[DFT-HSE06] Cs2Na3H5 in C2/m, #12: bulk modulus = 14 GPa
[PET-OMat-S (machine-learned potential)] HfTiSi in Ima2, #46: bulk modulus = 136 GPa
[DFT-PBEsol] In3GaAl2As6 in P3m1: bulk modulus = 62 GPa
[PET-MAD-S 1.6 (machine-learned potential)] MoWS6 in C2/m, #12: bulk modulus = 91 GPa
[DFT-PBEsol] MgZrPtAg in F-43m, #216: bulk modulus = 134 GPa
[optPBE-vdW] MgMnNi4Au2N2 in I4/mmm, #139 (remark: not the ground state): bulk modulus = 165 GPa
[HISS] CsHgBiF6 in P312, #149: bulk modulus = 21 GPa
[PET-OMat-S (machine-learned potential)] WRuAl2 in P4/mmm, #123: bulk modulus = 184 GPa
[DFT-PBEsol] AuGeP in R3m: bulk modulus = 76 GPa
[DFT-PBEsol] InB6P7 in Imm2, #44: bulk modulus = 142 GPa
[DFT-PBEsol] Ni4NbWAl6 in C2/m, #12: bulk modulus = 168 GPa
[PET-OMat-S (machine-learned potential)] Zr2TaSi6 in C222: bulk modulus = 137 GPa
[MACE-MPA-0 (machine-learned potential)] Pb3SnTi2O9 in P4mm, #99: bulk modulus = 69 GPa
[PET-OMat-S+D3(BJ) (machine-learned potential)] Mg2Al2S2Se3 in P-3m1, #164: bulk modulus = 41 GPa
[rVV10+SOC] MgTlBiCl6 in P312 (remark: doubtful: it relaxed to a cell whose proportions differ from the given one's by over 8%): bulk modulus = 21 GPa
[DFT-PBEsol] KMgBiBr6 in P312: bulk modulus = 13 GPa
[DFT-PBEsol] TaNbCu2Si4 in P4mm, #99: bulk modulus = 181 GPa
[DFT-PBEsol] SrZn2P in I-4m2, #119: bulk modulus = 58 GPa
[PET-MAD-S 1.6 (machine-learned potential)] GaVO4 in Cmcm, #63: bulk modulus = 109 GPa
[DFT-PBEsol] Rb3OI in Pm-3m, #221: bulk modulus = 18 GPa
[PET-MAD-S 1.6 (machine-learned potential)] Ga4Al2As5Sb in P3m1, #156: bulk modulus = 62 GPa
[DFT-PBEsol] Sr3Ca3SnS8 in R-3m, #166: bulk modulus = 50 GPa
[DFT-PBEsol] La2SeSO6Cl2 in Pm, #6: bulk modulus = 40 GPa
[DFT-PBEsol] TiPtNiZn in I-4m2: bulk modulus = 198 GPa